Simulation summary

| Crystal | Symmetry | Case | Functional | Remark | Surface formation energy [J m⁻²] |
|---|---|---|---|---|---|
| (010) NiLu surface | Pnma | t_film = 6.0 Å | r²SCAN+rVV10 | - | 1.8 |
| (001) GaYF6 surface | Fm-3m | t_film = 16.2 Å | HISS | doubtful: it includes the strain energy of another functional's geometry | 0.7 |
| (11-20) AlRuTi4N2 surface | P-6m2 | t_film = 4.4 Å | DFT-HSE06 | doubtful: it includes the strain energy of another functional's geometry | 2.5 |
| (100) W3Ta2Si10 surface | C2/m | t_film = 12.5 Å | DFT-PBEsol | - | 2.5 |
| VHfTaC3 | I4mm | (110) surface, 6.6 Å film | DFT-HSE06 | doubtful: it includes the strain energy of another functional's geometry | 1.3 |
| (110) Zr4HfC4N surface | I4/mmm | t_film = 9.3 Å | optB88-vdW | doubtful: it includes the strain energy of another functional's geometry | 1.8 |
| (11-20) Zn3MgSSe3 surface | P3m1 | t_film = 4.0 Å | DFT-PBEsol | - | 0.3 |
| (010) Cd2PbSe3 surface | C2/c | t_film = 12.3 Å | MACE-MPA-0 (machine-learned potential) | - | 0.2 |
| (001) MoZr2Ge6 surface | C222 | t_film = 13.7 Å | DFT-HSE06 | doubtful: it includes the strain energy of another functional's geometry | 1.6 |
| (010) V2TiC2 surface | Immm | t_film = 8.0 Å | DFT-PBEsol | - | 2.5 |
| (101) Cu4Ni surface | I4/mmm | t_film = 9.9 Å | DFT-HSE06 | doubtful: it includes the strain energy of another functional's geometry | 1.7 |
| (010) GaIn2P2As surface | Cm | t_film = 10.2 Å | DFT (LDA) | doubtful: it includes the strain energy of another functional's geometry | 0.8 |